compound	space group	case	functional	Bader charge on He [e]	Bader atomic volume of helium [Å3]
HfN	Fm-3m	He_{i}, ground-state configuration, He adjacent to 4 N and 4 Hf	DFT-r2SCAN	-0.11	3.2